Calculated properties

According to DFT (PBEsol), MgZnO2 (space group Pc) has a shortest distance from Zn to another atom of 1.969 Å.